Simulation summary

CH$_{3}$O on N/Ti-terminated TiN(100) by rev-vdW-DF2 (remark: this method missed its lab check) → formation energy (gas-phase references: CH$_{4}$, H$_{2}$O, H$_{2}$) -0.02 eV